Na2AlF5 [P4/mmm] by sX-LDA => conduction-band effective mass 0.61 m_0